First-principles data

r2SCAN meta-GGA predicts that silver orthoperiodate (Ag5IO6) [#167] has a ΔEf of -0.3 eV per atom.